A Si atom (bonded to 3 O at 1.62 to 1.64 Å and 1 Si at 2.45 Å; 1.3 Å from the defect's centre; 6.1 Å into the amorphous SiO2 from the other interface) at an O vacancy (charge 0; 5.6 Å into the amorphous SiO2 from the interface) in a stack of SiO2 on Si(111) was studied in HSE (remark: one small model of the interface), where its intrinsic-atomic-orbital (IAO) charge of Si (ground state) equals 1.35 e.

An O atom (bonded to H and C, and to La of the surface; donating an H bond to O) of intact adsorbed hexafluoroacetylacetone (enol) on bare hexagonal La2O3(0001) (coverage 0.83 per nm²) was studied in r2SCAN ΔSCF on r2SCAN+rVV10 geometries (remark: not checked against measurements; a little less sure, as it converged slowly), where its core-level O 1s binding-energy shift (relative to O bonded to H and C in gaseous Hhfac) equals -3.10 eV and its final-state (screening) part of the O 1s shift (relative to O bonded to H and C in gaseous Hhfac) equals -1.16 eV.

Within HSE06 on r2SCAN geometries, an O atom (of a hydroxyl; neighbours Ga at 1.83 Å (which has 4 O), Zn at 2.11 Å (5 O), In at 2.47 Å (4 O); H at 1.015 Å; 1.02 Å from the defect) at interstitial H (charge -1; as a hydroxyl; nearest metals Ga at 2.3 Å, Zn at 2.6 Å, Ga at 2.6 Å, In at 2.8 Å and In at 2.8 Å) in amorphous phase of In-Ga-Zn-O with 2:1:3 cation stoichiometry (remark: such values missed their lab check; a learned potential made the glass; metals trap two of the electrons, and in HSE06 such forms are almost never as stable as charge +1; includes a lasting rearrangement of the glass) is found to have a quadrupole coupling C_Q of ¹⁷O of 4.35 MHz and a field-gradient asymmetry η of 0.67.

Within HSE06 on r2SCAN+rVV10 geometries, cation-codoped polar orthorhombic HfO2 containing Sc (12.5% of cation sites) and W (6.25% of cation sites) (fully relaxed at zero stress, one Hf26Sc4W2O64 special quasirandom structure, uniform switching path that exchanges the polar and spacer layers) (remark: another path to the same state is lower) is found to have a computed band gap (at the transition state) of 4.20 eV.

the protolytic elimination of HCl from TiCl4 + HBr to form TiBrCl3 in the gas phase was studied in transition-state theory with Eckart tunneling on ωB97M-V//ωB97X-D3(BJ) (remark: this method missed its lab check on rates), where its log10 of the reaction probability per collision (100 °C, high-pressure limit) equals -11.9, its log10 of the reaction probability per collision (200 °C, high-pressure limit) equals -10.0, its log10 of the reaction probability per collision (300 °C, high-pressure limit) equals -8.7 and its log10 of the reaction probability per collision (400 °C, high-pressure limit) equals -7.8.

An O atom (bonded to 2 In and 1 Ga; 3.16 Å from the defect) at an O vacancy holding one H (charge +1; as H on metal; the missing O was bonded to 3 In and 1 Ga; nearest metals In at 2.1 Å, In at 2.3 Å, In at 2.3 Å, Ga at 2.4 Å and Ga at 3.7 Å) in amorphous phase of In-Ga-Zn-O with 3:2:1 cation stoichiometry was studied in r²SCAN (remark: such values missed their lab check; a learned potential made the glass), where its quadrupole coupling C_Q of ¹⁷O equals 5.03 MHz and its field-gradient asymmetry η equals 0.63.

An In atom (bonded to 5 O; 3.07 Å from the defect) at interstitial H (charge -1; as a hydroxyl; nearest metals In at 2.5 Å, In at 2.5 Å, In at 2.5 Å, Ga at 2.9 Å and Ga at 3.1 Å) in indium gallium oxide (amorphous, 1 In per 2 Ga) was studied in r²SCAN (remark: such values missed their lab check, which had only other elements; a learned potential made the glass; metals trap two of the electrons, and in HSE06 such forms are almost never as stable as charge +1; includes a lasting rearrangement of the glass), where its quadrupole coupling C_Q of ¹¹⁵In equals -252 MHz and its field-gradient asymmetry η equals 0.57.

Within r2SCAN+rVV10, the reaction Ge2H5* + H* → GeH2* + GeH4(g) (elimination from an adsorbed fragment; the group's GeH3 leaves with the other site's H, and its Ge atom bonds to that site) at the two atoms of one dimer (Ge-Ge2H5 and Ge-H) on otherwise H-covered Si(001)-2×1 (2.36 nm² cell) (remark: not checked against measurements; other bonds change too) is found to have a reaction energy (to the separated products) of 1.63 eV, a reaction energy (to the adsorbed products, before desorption) of 1.40 eV and a desorption energy of the gaseous product of 0.24 eV.

Within r²SCAN, diffusion of interstitial rhenium in orthorhombic TiSi2 (titanium disilicide) (Fddd, no. 70) (c > b > a) is found to have a Bader charge of Re (at the transition state) of -1.73 e, a magnetic moment of Re (at the transition state) of 0 μB, a relaxation volume (at the transition state) of 28.9 Å³, a shortest Re-Si distance (at the transition state) of 2.30 Å and a shortest Re-Ti distance (at the transition state) of 2.58 Å.

Nickel substituting for gallium (NiGa) in cubic ordered Ga0.75Al0.25P (P-43m, no. 215) (ordered compound, μi set to the pure elements) was studied in HSE (remark: a hybrid suits this metal reservoir poorly; not checked against measurements), where its formation energy with Fermi level in mid gap equals 1.15 eV, its most stable charge with Fermi level in mid gap equals -1 e, its formation energy with Fermi level at valence band top (charge 0) equals 1.77 eV, its formation energy with Fermi level at valence band top (charge -1) equals 2.29 eV and its formation energy with Fermi level at valence band top (charge -2) equals 3.95 eV.

Within LAK ΔSCF on r2SCAN geometries, a Ga atom (with a share of the trapped electrons; neighbours O at 1.88, 1.93 and 1.95 Å; nearest metal Zn at 2.42 Å; 2.78 Å from the defect) at interstitial H (charge -1; as a hydroxyl; nearest metals Ga at 2.4 Å, Ga at 2.6 Å, Ga at 2.8 Å, Ga at 2.9 Å and Ga at 3.1 Å) in gallium zinc oxide (amorphous, 2 Ga per 1 Zn) (remark: not checked against measurements; a learned potential made the glass; metals trap two of the electrons; without the cell's charged background, about 0.2 eV higher per unit of positive charge) is found to have a core-level Ga 2p binding-energy shift (relative to its element's mean in the defect-free film) of -1.07 eV.

Within GGA-PBEsol, cubic SrF2 (strontium fluoride) (Fm-3m, no. 225) (fluorite structure, (001)[100] shear, other stress components relaxed) (remark: not checked against measurements; in r2SCAN an instability sets in before the peak) is found to have an engineering shear strain at the peak stress of 42 %.

One Kr atom in amorphous phase of Zr2Al2O7 (at the bottleneck of one simulation cell, centered 1.01 Å from the nearest atom of the unperturbed glass, shortest guest–host contact Kr···O 2.64 Å) was studied in r2SCAN+rVV10 (remark: a learned potential made the glass; bonds of the glass change; the gas only turns or shifts at the saddle; the barrier is only a lower bound for its path; a lower path may be missing), where its length of the hop over the barrier equals 0.5 Å, its largest net move of an atom of the glass in the hop over the barrier equals 1.7 Å, its barrier of that single hop from its shallower side (at coarser settings) equals 0.39 eV and its barrier of that single hop from its deeper side (at coarser settings) equals 1.68 eV.

Within r²SCAN, Bi at the Σ13 (431)[-111] symmetric tilt grain boundary in bcc Mo (substituting on the most compressed Mo site, one solute atom per 1.01 nm²) (remark: this method missed its lab check) is found to have a segregation energy from a substitutional site in bulk Mo (negative if bound) of -0.48 eV.

Within ωB97M-V/SMD//B3LYP-D4, the aqueous oxidation of the Ge-H bond of GeH3-H by peracetic acid with HF (extra explicit H2O: 3, etchant: 1 M and preassociated, oxidation: single-step) (remark: this method missed its lab check; B3LYP-D4 and ωB97M-V disagree, so the saddle may be misplaced; probably too high, as this functional overestimates saddles with a long O-O bond; ωB97M-V's barriers for Ge and SiGe are far above those from measured etch rates) is found to have a Gibbs energy barrier at 25 °C (largest rise from the reactants or any minimum reached first) of 136.3 kJ/mol and a log10 of the Eyring rate per bond in s⁻¹ (25 °C, 1 mol/L of preassociated etchant) of -11.1.

Within r²SCAN, interstitial H next to interstitial H in zinc-blende GaP (F-43m) (charge 0, D2d symmetry, local vibrational mode: the 2nd highest of 3, mainly a rattling of the whole H2 molecule, 2-fold degenerate) is found to have an isotope shift of the harmonic wavenumber (D in place of H at both of the defect's H) of -230.1 cm-1 and a harmonic H/D wavenumber ratio (D in place of H at both of the defect's H) of 1.400.

Zinc substituting for nitrogen (ZnN) in tetragonal Nb4N3 (I4/mmm, no. 139) (lowest-energy inequivalent site) was studied in RPBE on r2SCAN geometries (remark: not checked against measurements), where its solution energy (against bulk Zn and N2) equals 5.74 eV.

An O atom (bonded to 4 In; 1.74 Å from the defect) at interstitial H (charge +1; as a hydroxyl; nearest metals In at 2.6 Å, In at 2.6 Å, In at 2.6 Å, In at 2.7 Å and In at 2.8 Å) in In2O3 (amorphous) was studied in HSE06 on r2SCAN geometries (remark: such values missed their lab check; a learned potential made the glass), where its quadrupole coupling C_Q of ¹⁷O equals 2.66 MHz.

Within HSE06 on r2SCAN geometries, an O atom (bonded to 4 Zn; 2.87 Å from the defect) at an O vacancy (charge 0; the missing O was bonded to 4 Zn; nearest metals Zn at 1.6 Å, Zn at 1.8 Å, Zn at 1.8 Å, Zn at 2.2 Å and Zn at 2.7 Å) in indium zinc oxide (amorphous, 1 In per 5 Zn) (remark: such values missed their lab check; a learned potential made the glass; it may ionize in a larger cell) is found to have a quadrupole coupling C_Q of ¹⁷O of -2.45 MHz.

A freestanding 0.81-nm-diameter nanowire oriented along the [100] direction of tetragonal Al3Hf (I4/mmm, no. 139) (D022, Al9Hf3 per repeat unit, i.e. 12 atoms) was studied in r²SCAN (remark: not checked against measurements; magnetic here, unlike the bulk, perhaps spuriously), where its excess energy over the bulk crystal (0 K) equals 1.119 eV/atom and its excess energy per nominal surface area (0 K) equals 2.15 J/m².

Interstitial Au in 4H-SiC (P63mc) (4H polytype, charge +1, on the Si site with 4 C at 1.89 to 1.90 Å) was studied in r²SCAN (remark: such values missed their lab check; the frozen core may make Si's shifts 10 to 20% too large), where its initial-state Si 2p binding-energy shift from the perfect crystal (mean over 2 atoms 4.7 Å from the defect's centre) equals 0.97 eV.

Within r2SCAN+rVV10, the band of the symmetric Ga-C stretch of CH3 bonded to Ga (mixed with the Ga-O stretch of O bonded to Ga and Si; motion of the slab's own bonds; 2 modes per cell) at the reacting site after the step O-SiMe3* + GaMe3 → O-GaMe2* + SiMe4 (earlier: SiMe3(NMe2) binds at O-H and loses NMe2 as HNMe2) on α-cristobalite SiO2(101) with 4.9 single silanols per nm² (1.6 nm² cell) (remark: the product may have lower forms) is found to have a mean length of the stretching bonds of 1.947 Å and a Cartesian force constant between the bond's two atoms (along the bond) of 12.8 eV/Å².

Within r2SCAN on r2SCAN+rVV10 geometries, an N atom (bonded to 2 C and Si; one of 3 alike) of intact adsorbed SiH(NMe2)3 on pristine Co(0001) (1.19 nm⁻² coverage) (remark: at best metastable, as a reacted form is lower) is found to have a Bader charge of N (ground state) of -1.58 e and a range of the initial-state N 1s shifts over the like atoms (highest less lowest) of 0.10 eV.

AlH3(N(CH3)3) adsorbed on Rh(111) precovered with 1.9 acac per nm² (1.57 nm² cell, acac: acetylacetonate) was studied in rev-vdW-DF2 (remark: this method missed its lab check on clean surfaces; it may split as it lands), where its adsorption energy (negative if bound) equals -3.67 eV.

A defect pair of carbon substituting for oxygen and calcium substituting for zirconium (CO–CaZr) in m-zirconia (charge +4, at a 3-fold site of O, C1 symmetry, local vibrational mode: the 2nd highest of 4) was studied in r²SCAN (remark: its lab check passed, but had no case like this), where its harmonic wavenumber equals 1453 cm-1 and its harmonic wavenumber (¹³C in place of ¹²C at the defect's C) equals 1413 cm-1.

Within r2SCAN with semicore states, an O atom (bonded to 3 In and 1 Ga at 2.06 to 2.26 Å) in indium gallium oxide (amorphous, 1 In per 5 Ga) (melt-quench model no. 8, without defects) (remark: such values missed their lab check; a learned potential made the glass; the sign means little, as η is near 1) is found to have a quadrupole coupling C_Q of ¹⁷O of -2.02 MHz.

the gas-phase silylation Ni(tmeda)Cl2 + SiH4 → Ni(tmeda)(SiH3)Cl + HCl (tmeda: tetramethylethylenediamine) was studied in PW6B95-D3(BJ)//ωB97X-D3(BJ) (remark: not checked against measurements), where its reaction enthalpy at 298 K equals 131.1 kJ/mol.

Pd4 cluster on Ag(111) (energetically preferred 3D or upright adsorption geometry) was studied in r2SCAN+rVV10, where its shortest Pd-Pd distance within the cluster equals 2.59 Å, its shortest distance to a surface Ag atom equals 2.67 Å, its net Bader charge on the cluster equals -0.35 e, its net Hirshfeld spin moment on the cluster equals 0.6 μB and its adhesion energy against the free cluster frozen in this shape (positive if bound) equals 5.67 eV.

An ordered monolayer of the thiol C10H5F17S (R-SH → RS* + H*, R = 1H,1H,2H,2H-perfluorodecyl, H* on a surface anion) on pristine MgO(100) (coverage 3.25 molecules nm⁻², 2 per surface cell) was studied in r2SCAN+rVV10 on rev-vdW-DF2 geometries (remark: not checked against measurements; protons moved, so the layer isn't quite the equation's product), where its reaction energy per molecule (from the uncoated surface and the gas, negative if favourable) equals -1.37 eV.

Within LAK on r2SCAN geometries, an O atom (bonded to 3 In and 1 Zn; 3.12 Å from the defect) at interstitial H (charge -1; as a hydroxyl; nearest metals Zn at 2.5 Å, Zn at 2.6 Å, In at 2.7 Å, In at 2.7 Å and In at 2.8 Å) in amorphous In-Zn oxide (In:Zn = 5:1) (remark: such values missed their lab check; a learned potential made the glass; it may ionize in a larger cell; metals trap two of the electrons, and in HSE06 such forms are almost never as stable as charge +1) is found to have a quadrupole coupling C_Q of ¹⁷O of 2.39 MHz.

Within LAK on r2SCAN geometries, anatase TiO2 (I41/amd) with F on 0.781% of the O sites (4.6×10²⁰ cm⁻³) (periodic array of neutral dopants, at the undoped r2SCAN lattice, no spin-orbit coupling) (remark: not checked against measurements) is found to have a shift of the valence band edge on doping (aligned at the host's cores) of -0.024 eV, a spectral weight kept by the valence band edge of 99 %, a share of the valence band edge on F of 0.0 %, a shift of the conduction band edge on doping (aligned at the host's cores) of 0.014 eV, a spectral weight kept by the conduction band edge of 99 % and a share of the conduction band edge on F of 0.0 %.

Within LAK on r2SCAN geometries, a Zn atom (bonded to 4 O; to 5 O without the defect; 3.69 Å from the defect) at an O vacancy (charge 0; the missing O was bonded to 1 In and 3 Zn; nearest metals Zn at 1.5 Å, Zn at 1.5 Å, In at 2.1 Å, Zn at 2.5 Å and Zn at 3.0 Å) in indium zinc oxide (amorphous, 1 In per 3 Zn) (remark: such values missed their lab check; a learned potential made the glass; it may ionize in a larger cell) is found to have a quadrupole coupling C_Q of ⁶⁷Zn of 28.6 MHz.